Formula & System & Functional & Remark & Energy of the defect at the boundary minus that of the same defect in bulk MoSi2 [eV] \\
\hline
diffusion of the interstitial F along the (114)[1-10] symmetric tilt grain boundary in C11b MoSi2 & - & PBEsol & not checked against measurements; some host atoms leave their sites in the lowest form & -3.26 \\
diffusion of the interstitial H along the coincidence interface of tetragonal MoSi2(110) with Ti-terminated TiN(111) & 4:9 supercell match, relative rotation 0.1°, with the strain (0.9% and 0.6%) applied to TiN & r²SCAN & this method missed its lab check; an idealized interface & -1.34 \\
diffusion of the interstitial C along the coincidence interface of tetragonal MoSi2(110) with β-Si3N4(0001) & 3:1 supercell match, relative rotation 29.9°, with the strain (3.1% and 2.8%) applied to Si3N4 & PBEsol & the same calculation in r2SCAN missed its lab check; an idealized interface & -4.35 \\